Q: What does GGA-PBE give for a (001) film of Fe (about 7 Å thick)?
A: The lattice constant a is 2.840 Å and the average nearest-neighbour interatomic distance is 2.442 Å.

Task: estimate the GGA-PBEsol result for a cadmium atom occupying a silver lattice site (Cd_Ag) in Zr3Ag [P4/mmm, no. 123] (biaxial ε∥ = -1% on (001), doping level 1/8).
Answer: lattice constant a 4.301 Å, lattice constant c 4.416 Å, average of the 12 shortest interatomic distances from the doping site 3.084 Å and change in cell volume per atom 0.330 %

Task: estimate the GGA-PBEsol result for an yttrium atom occupying a hafnium lattice site (Y_Hf) in HfZrO4 (HZO) [P-4m2, no. 115] (1-in-4 replacement).
Answer: lattice constant a 3.621 Å, lattice constant c 5.132 Å, average of the 4 shortest interatomic distances from the doping site 2.281 Å and change in cell volume per atom 2.498 %

Task: estimate the GGA-PBEsol result for Zn substituting for Li in LiBiCl6 [R-3] (1 in 4).
Answer: lattice constant a 6.290 Å, lattice constant c 17.11 Å, average of the 6 shortest interatomic distances from the doping site 2.447 Å and change in cell volume per atom -0.459 %